1. N diffusion along the Σ13 (31-40)[0001] symmetric tilt grain boundary in hcp Ru: PBEsol (remark: the same calculation in r2SCAN missed its lab check) segregation energy relative to the most stable site in bulk Ru (negative = favourable) -1.58 eV